Simulation summary

| compound | space group | case | method | remark | result |
|---|---|---|---|---|---|
| indium aluminum sulfide InAlS3 | R3c, no. 161 | (0001) biaxial strain, ε = +2% | GW (G0W0@PBE) | - | computed energy gap 2.28 eV |
| rock salt HgTe | - | under 3 GPa | DFT (PBEsol) | - | N(E) within ~0.2 eV of EF 0.524 states/eV per atom; average electron speed at the Fermi level 9.429 10⁵ m/s |
| Fe3CoPtNi intermetallic | P4mm, no. 99 | - | DFT (r2SCAN) | - | N(E) within ~0.2 eV of EF 0.861 states/eV per atom; spin polarization near the Fermi level -72.41 %; maximum site-projected spin moment 3.116 μ_B |
| strontium ruthenium iron oxide Sr2RuFeO6 | C2/m, no. 12 | +0.5% uniaxial strain parallel to [100] | BEEF-vdW | doubtful: the result may owe much to the strain of another method's geometry | magnetic moment per atom 0.71 μ_B/atom |
| In5GaN5As | Cm, no. 8 | (001) biaxial strain, ε = -1% | optPBE-vdW | - | N(E) within ~0.4 eV of EF 0.075 states/eV per atom |
| SrAu4Sb2 | R-3m | - | DFT (r2SCAN) | - | a 4.715 Å; c 25.81 Å; volumetric mass density 11.22 g/cm^3; mean nearest-neighbor separation 2.826 Å |
| C7H5IO2 | P21 | at 4.5 GPa | rMGGAC | - | computed minimum direct band gap 2.074 eV |
| LaLiCu2Ni2 intermetallic | P-3m1, no. 164 | (10-10) biaxial strain, ε = -1% | N12 | - | atomic volume 15.3 A^3/atom |